| Compound | Space group | System | Functional | Computed band gap [eV] |
|---|---|---|---|---|
| RbBa2TaO5 | Immm | +1.6% biaxial strain in the (010) plane | evGW0@PBEsol | 4.68 |
| tetragonal Ti2PtPdCu2Al2 | P-4m2 | - | hybrid DFT (HSE06) | 0.00 |
| trigonal HfZrSe3Te | P3m1 | -1% (0001) biaxial strain | r²SCAN+rVV10 | 0.00 |
| Cs2NaTa3O9 | P-3m1 | - | DD-r²SCANH | 3.80 |
| orthorhombic CdCuSb2 | Amm2 | - | HISS+SOC | 0.00 |
| rhombohedral LiFeO3 | R-3 | - | PBEsol+DMFT | 1.50 |
| monoclinic AlB2N3 | Cm | at 12 GPa | DD-r²SCANH | 4.66 |
| Ti6HfNb2In3 | Cmmm | +2.4% biaxial strain in the (001) plane | DFT (r2SCAN) | 0.00 |
| orthorhombic Mo3Ag | Immm | - | LDA (VWN) | 0.00 |
| monoclinic CsGaTe2 | C2/c | in the unit cell of CsGaSe2 | optB86b-vdW | 1.13 |
| monoclinic Sn2Ge3S2Te3 | Cm | uniaxial strain ε = -1% along [100] | DD-r²SCANH | 0.78 |
| Ac2Lu2Te5S | Cm | -2.4% biaxial strain in the (010) plane | r²SCAN+D3(BJ)-ATM+SOC | 0.17 |
| tetragonal InAl3Sb4 | I-42m | - | M08-HX | 3.39 |
| tetragonal TaFeIr2 | I-4m2 | in the unit cell of CrFeIr2 | hybrid DFT (HSE06) | 0.00 |
| SrCaS2 | R-3m | +1% biaxial strain in the (10-10) plane | AM05 | 2.34 |
| Sc3Pd2Ga3Si | P-62m | on the lattice of Sc3Pd2Al3Si | hybrid DFT (HSE06) | 0.00 |